Calculated properties

Formula, Symmetry, Case, Method, Remark, Result
CaS₃, "Aea2, No. 41", -, vdW-DF3-opt2, -, hole effective mass (harmonic mean over directions) 0.641 m0
ScTi₂N₃, "P-3m1, No. 164", -, HISS+SOC, -, DOS within ~0.2 eV of E_F 0.226 states/eV per atom
Cs₂SrMgBr₆, "Fm-3m, No. 225", -, GGA-PBEsol, without LO-TO splitting, highest phonon wavenumber at q = 0 (without LO–TO splitting) 232 cm^-1
half-Heusler MnCoTe, -, -, GGA-PBEsol, -, wavenumber of the lowest-lying optical phonon at the Brillouin zone centre (negative if imaginary) 186.4 cm^-1
Nb₂Ti₂CN₂, "Imm2, No. 44", -, GGA-PBEsol, -, resistivity ρ at 300 K 39 μΩ cm
Sr₂CuZn, "R3m, No. 160", -, r2SCAN+D3(BJ), without LO-TO splitting, highest phonon wavenumber at q = 0 (without LO–TO splitting) 174 cm^-1
Ta2WMoP4, Amm2, -, r²SCAN, -, mean atomic volume 15 Å³/atom
RbCaSbI₆, "P312, No. 149", -, MACE-MPA-0 (machine-learned potential), without LO-TO splitting, highest phonon wavenumber at q = 0 (without LO–TO splitting) 179 cm^-1
Cs2PbF6, P-3m1, at 3 GPa, GGA-PBEsol, -, ε_s 7
Y₃BiSe₄F₄, "P3m1, No. 156", -, HSE06+D3(BJ), -, electron effective mass 0.35 m0
In₃N₂P, "I-4m2, No. 119", -, GGA-PBEsol, -, mean atomic volume 18 Å³/atom
NdSeF, "Cmme, No. 67", same cell size and shape as NdTeF, HSE, -, total magnetic moment per atom 0.0 Bohr magnetons per atom
ScPt₂Si₂, "I4/mmm, No. 139", same cell size and shape as ScNi₂Si₂, SevenNet-l3i5 (machine-learned potential), without LO-TO splitting, highest phonon wavenumber at q = 0 (without LO–TO splitting) 749 cm^-1
Sc₃Pb, "P6₃/mmc, No. 194", -, GGA-PBEsol, -, stiffness matrix element C33 117.6 GPa; stiffness matrix element C44 43.96 GPa; Hill-averaged Poisson ratio 0.289; isotropic aggregate V_P 4.242 km/s; transverse wave speed c_T in a polycrystalline solid 2.310 km/s; Debye characteristic temperature from elastic data 270.8 K
InGaAl₂P₄, "P-42m, No. 111", -, HSE, -, computed lowest direct bandgap 2.340 eV
Mo₄Cu, "I4/m, No. 87", -, r²SCAN, -, density 9.911 g/cc; ⟨d_NN⟩ 2.637 Å; lattice parameter a 6.869 Å; cell parameter along the c axis 3.178 Å; average of the 14 shortest interatomic distances from the Cu site 2.870 Å